NiAl(110) (Pm-3m)/LaAsTe(001) (Pnma) junction by r2SCAN+rVV10 => smallest cross-interface atomic separation 2.57 angstrom, potential step due to the interface dipole 1.04 eV